Within SevenNet-l3i5 (machine-learned potential), As3 Ga4 In3 P4 (space group R3m) is found to have an average volume per atom of 24.5 Å3/atom.